According to revPBE, CdGe2HgV12 (Fm-3) (remark: doubtful) has an average DOS within approximately ±0.4 eV of the Fermi level of 1.378 states/eV per atom.